Computed values

wurtzite AlN in P63mc, #186, aluminum–nitrogen divacancy, charge +1, spin 1/2, about C1 symmetry, nucleus: Al with 4 N at 1.87 to 1.89 Å, 1.88 Å from the atom with the most spin
functional: PBEsol on HSE06 geometries
remark: the isotropic part lacks core polarization
isotropic ²⁷Al HFCC: -18.5 MHz
axial hyperfine coupling constant b of ²⁷Al with A∥ = a + 2b: 1.41 MHz

θ-Al2O3 in C2/m, #12, N-on-O substitution, charge 0, spin 1/2, on the O site with 3 Al at a mean 1.79 Å, about Cs symmetry, nucleus: Al with 5 O at 1.88 to 2.02 Å and 1 N at 1.91 Å, 1.91 Å from the atom with the most spin
functional: HSE06
remark: the isotropic part lacks core polarization
isotropic ²⁷Al HFCC: -29.2 MHz
axial hyperfine coupling constant b of ²⁷Al with A∥ = a + 2b: 0.79 MHz